DFT results

Mg4AlSn (space group P4/mmm, no. 123), zinc replacing aluminum (Zn_Al), substitution level 1/4 | PBEsol | energy of substitution -0.21 eV
MnIrCoPb (space group Imm2, no. 44) | HSE12s | calculated band-gap energy 0.00 eV
Sr2YAg2 (space group P4/mbm, no. 127), gold replacing silver (Au_Ag), substitution level 1/12 | HSE06 (remark: doubtful: it includes the strain energy of another functional's geometry) | energy of substitution -1.07 eV
Co5Ag3 (space group Imm2, no. 44) | SevenNet-0 (machine-learned potential) | bulk modulus 142 GPa
(11-20) MAX-phase V2CGe surface, 7.4 Å thick film | r2SCAN | density of states within about 0.2 eV of the Fermi energy 0.724 states/eV per atom
θ-Al2O3, hydrogen replacing oxygen (H_O) (site 1 of 3), 4.17% H doping | PBEsol | total spin magnetic moment of the cell 1 μ_B | maximum spin magnetic moment on a single atom 0.097 μ_B
Sr2IrNiO6 (space group I4/m, no. 87) | r2SCAN | maximum spin magnetic moment on a single atom 1.773 μ_B
Fe3Ni8 (space group C2/m) | SevenNet-0 (machine-learned potential) | formation energy from the elements -0.06 eV per atom
Sc3Ni8In (space group R3m), neutral Ni vacancy (site 1 of 4), 36-atom cell | SG4 | density of states within about 0.4 eV of the Fermi energy 0.837 states/eV per atom
(010) ordered Zr0.5Ti0.5O2 surface (space group P2/c, no. 13), 5.1 Å thick film | PBEsol | ⟨d_NN⟩ 1.882 angstrom | distance between the top and bottom atomic planes of the slab 4.335 angstrom | min. internuclear distance 1.803 angstrom
ordered Sr0.5Ca0.5Pd2In (space group P-6m2, no. 187) | r2SCAN | a 4.603 angstrom | c lattice constant 9.612 angstrom
ordered W0.5Mo0.5S1.5Se0.5, neutral sulfur vacancy (V_S) (site 3 of 3) in a sheet, 36-atom supercell | HSE06 (remark: doubtful) | ionisation energy 6.19 eV
AgSbTe2 (space group C2/m) | PBEsol | formation energy from the elements -0.08 eV per atom [measured: AgSbTe2 (Fm-3m): formation enthalpy -44.5 kJ/mol, or -0.115 eV/atom (298 K, EMF)]
(010) Ag2Cu2TeO6 surface (space group C2/m, no. 12), 8.8 Å thick film | HSE06 (remark: not the ground state) | ionisation energy 5.95 eV
(10-10) ZrNi2Si surface (space group P6_3/mmc, no. 194), 10.2 Å thick film | LDA | density of states within about 0.2 eV of the Fermi energy 0.804 states/eV per atom
(010) Mg2CuNiGe2 surface (space group Ibam, no. 72), 12.3 Å thick film | r2SCAN | γ_surf 0.91 J/m^2